GaO in Immm by r2SCAN -> single-axis rms displacement u_rms (Ga, 0 K) 0.039 angstrom, single-axis rms displacement u_rms (O, 0 K) 0.054 angstrom
Cu2HfTe3 in C2/m by r2SCAN -> single-axis rms displacement u_rms (Cu, 0 K) 0.050 angstrom, single-axis rms displacement u_rms (Hf, 0 K) 0.033 angstrom, single-axis rms displacement u_rms (Te, 0 K) 0.037 angstrom
ZrCoGa in P-62m by r2SCAN -> single-axis rms displacement u_rms (Zr, 0 K) 0.036 angstrom, single-axis rms displacement u_rms (Co, 0 K) 0.041 angstrom, single-axis rms displacement u_rms (Ga, 0 K) 0.040 angstrom
CuSc5Te8 in F-43m by r2SCAN+rVV10 -> single-axis rms displacement u_rms (Cu, 0 K) 0.053 angstrom, single-axis rms displacement u_rms (Sc, 0 K) 0.051 angstrom, single-axis rms displacement u_rms (Te, 0 K) 0.041 angstrom
ScSbO4 in Cmmm by r2SCAN -> single-axis rms displacement u_rms (Sc, 0 K) 0.040 angstrom, single-axis rms displacement u_rms (Sb, 0 K) 0.028 angstrom, single-axis rms displacement u_rms (O, 0 K) 0.053 angstrom
Li6Sr3Ta2O11 in Pmma by r2SCAN -> single-axis rms displacement u_rms (Li, 0 K) 0.084 angstrom, single-axis rms displacement u_rms (Sr, 0 K) 0.038 angstrom, single-axis rms displacement u_rms (Ta, 0 K) 0.028 angstrom, single-axis rms displacement u_rms (O, 0 K) 0.057 angstrom
BaPd2P2 in P4/mmm by r2SCAN -> single-axis rms displacement u_rms (Ba, 0 K) 0.041 angstrom, single-axis rms displacement u_rms (Pd, 0 K) 0.043 angstrom, single-axis rms displacement u_rms (P, 0 K) 0.051 angstrom
Ba2NbN3 in C2/c by r2SCAN -> single-axis rms displacement u_rms (Ba, 0 K) 0.039 angstrom, single-axis rms displacement u_rms (Nb, 0 K) 0.033 angstrom, single-axis rms displacement u_rms (N, 0 K) 0.065 angstrom
Sr11Ir4O24 in I41/a by r2SCAN -> single-axis rms displacement u_rms (Sr, 0 K) 0.042 angstrom, single-axis rms displacement u_rms (Ir, 0 K) 0.028 angstrom, single-axis rms displacement u_rms (O, 0 K) 0.061 angstrom
BaAsF5 in Pbcm by r2SCAN -> single-axis rms displacement u_rms (Ba, 0 K) 0.039 angstrom, single-axis rms displacement u_rms (As, 0 K) 0.044 angstrom, single-axis rms displacement u_rms (F, 0 K) 0.074 angstrom
NiPtGeO6 in P-31c by r2SCAN+U -> single-axis rms displacement u_rms (Ni, 0 K) 0.039 angstrom, single-axis rms displacement u_rms (Pt, 0 K) 0.025 angstrom, single-axis rms displacement u_rms (Ge, 0 K) 0.035 angstrom, single-axis rms displacement u_rms (O, 0 K) 0.052 angstrom
inverse spinel Mg2SnO4 in Imma by r2SCAN -> single-axis rms displacement u_rms (Mg, 0 K) 0.049 angstrom, single-axis rms displacement u_rms (Sn, 0 K) 0.030 angstrom, single-axis rms displacement u_rms (O, 0 K) 0.052 angstrom